Simulation summary

crystal & case & theory & remark & E$_{ads}$ (negative for stable adsorption) [eV] \\
\hline
freestanding MoSe$_2$ monolayer with adsorbed PH$_3$ & molecular adsorption, coverage 0.66 nm⁻² & RPBE-D3//r2SCAN+rVV10 & not checked against measurements & -0.21 \\